formula, system, method, remark, result
F_O substitutional defect in the Ti3AlC(001)/m-HfO2(001)/Ti3AlC(001) heterostructure, "interface 1, m-HfO2 side, 5.4 Å from the electrode's surface plane, site bonded to 3 Hf, 7.5×10¹³ /cm²", LAK, one site in one model, charge state at the electrode's Fermi level 1 e
V_O in an Mo(110)/m-HfO2(010)/Mo(110) stack, "interface 2, m-HfO2 side, 9.1 Å from the electrode's surface plane, site bonded to 4 Hf, 9.4×10¹³ /cm²", r2SCAN, one site in one model, "charge state at the electrode's Fermi level 0.00 e; number of Bader electrons that the electrode gains from the defect 0.00; shortest distance across the vacancy, Hf-Hf 3.36 Å"
interstitial O in a stack of monoclinic HfO2(010) between TiN(001) electrodes with 7.5 more O per nm², "5.5 Å from the electrode's outer plane at interface 1, in the monoclinic HfO2, 9.4×10¹³ per cm²", r2SCAN, one site in one model, "charge state at the electrode's Fermi level -2 e; number of Bader electrons that the electrode gains from the defect -0.72; Bader charge of the O atom -1.32 e; length of the O atom's shortest bond, to Hf 2.030 Å"
interstitial O in a stack of amorphous HfO2 and amorphous SiO2 between TiN(001) electrodes with 1.7 more O per nm², "9.4 Å from the electrode's outer plane at interface 1 (with the amorphous HfO2) and 2.8 Å from the boundary between the oxides, in the amorphous HfO2, 8.6×10¹³ per cm²", r2SCAN, one site in one model; includes another atom's leaving its site; the charge is unsure, charge state at the electrode's Fermi level -2 e